Crystal  Symmetry  Method  Remark  Energy to give off solid Br [eV per Br atom]
BiTe2Br4  P-1  r²SCAN+rVV10  the crystal is unstable  0.42